Pca2_1 ZrO2 (100) slab in vacuum (6 cation layers), Sr-doped in the second cation plane, 1 Zr replaced and 1 O removed per 1×2 cell of 51 Å², no adsorbates, polar axis c
functional: r2SCAN+rVV10
remark: not checked against measurements; includes a move of the O vacancy to the surface
mean CN_eff(Sr): 7.0
average nearest-neighbor bond length of Sr: 2.460 Å
average Bader charge of Sr: 1.59 e
shortest Sr–V_O distance: 3.71 Å
mean Δ(bond vector) far from dopants: 0.03 Å

Pca2_1 Hf0.5Zr0.5O2 (100) slab in vacuum (6 cation layers), polar axis c, Hf and Zr in alternate planes, 1×2 cell, bare, doped with 1 Sr for Hf and 1 O vacancy per 51 Å² cell, dopants in the second cation layer at the face with the lower vacuum level before doping
functional: r2SCAN+rVV10
remark: not checked against measurements; includes a lasting rearrangement of the host
mean CN_eff(Sr): 6.3
average nearest-neighbor bond length of Sr: 2.477 Å
average Bader charge of Sr: 1.60 e
shortest Sr–V_O distance: 1.54 Å
mean Δ(bond vector) far from dopants: 0.03 Å